Simulation summary

| Formula | Symmetry | Case | Method | Result |
|---|---|---|---|---|
| NbLuS4 | C2/c | - | SevenNet-l3i5+D3(BJ) (machine-learned potential) | elastic Debye temperature 283.6 K |
| Au2InGaSeTe3 | P1 | at 6 GPa | hybrid DFT (HSE06) | theoretical smallest direct gap 1.061 eV |